{"formula": "Lu6FeV5O24", "sg": "I-4m2", "xc": "r2SCAN+U", "E_f [eV/atom]": -3.00}
{"formula": "La5Sc3O12", "sg": "P-1", "xc": "DFT-HSE06", "E_f [eV/atom]": -3.57}
{"formula": "NdYAl2O6", "sg": "P2_1/m", "xc": "DFT-r2SCAN", "E_f [eV/atom]": -3.61}
{"formula": "Hg2Mo3I7Cl", "sg": "P-1", "xc": "r2SCAN+rVV10", "E_f [eV/atom]": -0.44}
{"formula": "Ba4PtO6", "sg": "R-3c", "xc": "DFT-r2SCAN", "E_f [eV/atom]": -2.37}
{"formula": "Ga8Ti7RuO28", "sg": "P1", "xc": "DFT-HSE06", "E_f [eV/atom]": -2.38}
{"formula": "V9Te8", "sg": "P1", "xc": "r2SCAN+rVV10", "E_f [eV/atom]": -0.53}
{"formula": "LiB18N18", "sg": "C2/m", "xc": "r2SCAN+D4", "E_f [eV/atom]": -1.32}
{"formula": "UW9O30", "sg": "P2/c", "xc": "DFT-HSE06", "E_f [eV/atom]": -2.20}
{"formula": "Ba2In2O5", "sg": "Pnma", "xc": "r2SCAN+U", "E_f [eV/atom]": -2.40}
{"formula": "Ac2Th", "sg": "I4/mmm", "xc": "r2SCAN+rVV10", "E_f [eV/atom]": 0.09}
{"formula": "CsHf2Rh8Sb2", "sg": "P4/mmm", "xc": "DFT-r2SCAN", "E_f [eV/atom]": -0.67}